formula & symmetry & system & theory & calculated direct gap E_g,dir [eV] \\
\hline
2H-CuAlO2 & P63/mmc & -1% biaxial strain in the (11-20) plane & DD-RSH-CAM & 5.053 \\
N2S3O & Cc & at 8 GPa & rVV10 & 1.877 \\
InGaAl2Sb4 & No. 82 & - & CAM-B3LYP & 3.402 \\
Sr3Ga2O6 & No. 139 & - & r2SCAN+rVV10 & 2.549 \\